With LAK, we obtain for AuReO4 in I41/a an electron effective mass of 0.63 mₑ.

With DFT (LDA), we obtain for a 2D form of α-bismuth telluride (2-layer stack) an electron effective mass of 0.08 mₑ.